DFT results

crystal  symmetry  case  functional  remark  result
CoSi2  Fm-3m, cubic  cubic fluorite phase, [221] tensile loading, zero lateral and shear stresses  r²SCAN  this method missed its lab check; the functionals may not fail in the same way  tensile σ_ideal (first true-stress peak) 14.9 GPa; ideal strength to Young's modulus ratio 0.062
TiF3 adsorbed on C49 TiSi2(021) with Si termination (a < c < b setting)  -  -  optB88-vdW//rev-vdW-DF2  the same calculation in rev-vdW-DF2 missed its lab check on binding energies; the surface itself rearranges  adsorption Gibbs free energy ΔG_ads(T, p) at T = 200 °C and p = 10 Pa, harmonic approximation -0.99 eV; adsorption Gibbs free energy ΔG_ads(T, p) at T = 300 °C and p = 10 Pa, harmonic approximation -0.71 eV; adsorption Gibbs free energy ΔG_ads(T, p) at T = 400 °C and p = 10 Pa, harmonic approximation -0.43 eV